Computed values

Compound & System & Theory & Remark & Result \\
\hline
the reaction CH3CH2I* → C2H5* + I* on Ir(111) precovered with 1.9 (EtCp) per nm² & 1.61 nm² cell & optB88-vdW//rev-vdW-DF2 & the same calculation in rev-vdW-DF2 missed its lab check on clean surfaces' barriers; any barrier to entering the layer is left out; further bonds break past the saddle & ETS relative to the gas-phase reactant -0.59 eV \\
reaction Rh(C2H4)2(acac)* → Rh(C2H4)(acac)* + C2H4* on Rh(111) precovered with 5.7 NH per nm² & 1.57 nm² cell, acac: acetylacetonate & optB88-vdW//rev-vdW-DF2 & the same calculation in rev-vdW-DF2 missed its lab check on clean surfaces' barriers; the barrier may be far too high, as the path may not begin at the reactant's lowest pose; any barrier to entering the layer is left out; DFT didn't follow the whole path & ETS relative to the gas-phase reactant -0.05 eV \\
reaction Ru(cymene)(tmm)* → Ru(cyclo[C(CH(CH3)2)CHCHC(CH2)CHCH])(tmm)* + H* on Ru(0001) precovered with 7.5 O per nm² & 1.59 nm² cell, cymene: p-cymene, tmm: trimethylenemethane & optB88-vdW//rev-vdW-DF2 & the same calculation in rev-vdW-DF2 missed its lab check on clean surfaces' barriers; the barrier may be too high, as the path starts above the reactants' lowest state; any barrier to entering the layer is left out & ETS relative to the gas-phase reactant -0.81 eV \\
ligand-release step Mo((CH3)3CN)2(N(CH3)2)2_ads → Mo((CH3)3CN)2(N(CH3)2)_ads + N(CH3)2_ads on O-precovered Mo(321) (7.8 O per nm²) & 1.67 nm² cell & r²SCAN+rVV10//rev-vdW-DF2 & the same calculation in rev-vdW-DF2 missed its lab check on clean surfaces' barriers; the layer rearranges into a higher form than its reference, and a lower one may exist & ETS relative to the gas-phase reactant -2.67 eV; ΔETS relative to the clean surface (gas-phase reference for both) 2.52 eV \\
Co(CH2CHCH2)(CO)3* ⟶ Co(CH2CHCH2)(CO)2* + CO* on Co/Si-terminated CoSi(100) with an H areal density of 15.4 atoms per nm² & 1.56 nm² cell & rev-vdW-DF2 & this method missed its lab check on clean surfaces' barriers & ETS relative to the gas-phase reactant -0.37 eV \\
reaction Ti(N(CH3)2)3(Cp)* → Ti(N(CH3)2)3* + (Cp)* on Si-terminated C54-TiSi2(111) precovered with 8.8 Cl per nm² & 1.82 nm² cell & rev-vdW-DF2 & this method missed its lab check on clean surfaces' barriers; the surface itself rearranges; counts from the reactant's rearranged layer; may include a further rebuilding of the surface; a lower path may have been missed & ETS relative to the gas-phase reactant 0.97 eV \\
reaction Ru(EtCp)2* → Ru(cyclo[C(CHCH3)CHCHCHCH])(EtCp)* + H* on Al-terminated RuAl(100) precovered with 1.9 (EtCp) per nm² & 1.61 nm² cell & RPBE//rev-vdW-DF2 & the layer has a lower arrangement that the search missed; the layer rearranges into a higher form than its reference, and a lower one may exist; the search may have missed a lower arrangement of the layer & ETS relative to the gas-phase reactant 3.12 eV; ΔETS relative to the clean surface (gas-phase reference for both) 1.30 eV \\